{"formula": "GaN (P63mc) with Te on 6.25% of the N sites (2.7×10²¹ cm⁻³)", "case": "periodic array of neutral dopants, at the undoped r2SCAN lattice, no spin-orbit coupling", "xc": "r2SCAN", "remark": "not checked against measurements; its carriers are neither clearly free nor bound; the valence band edge is ill-defined", "theoretical mean energy of the impurity band in the gap (above the valence band edge) [eV]": 0.58, "theoretical bottom of the impurity band in the gap (above the valence band edge) [eV]": -0.20, "theoretical top of the impurity band in the gap (above the valence band edge) [eV]": 1.13, "filling of the impurity band in the gap [%]": 100, "share on Te of the impurity band in the gap [%]": 39, "share on Te's neighbors of the impurity band in the gap [%]": 16}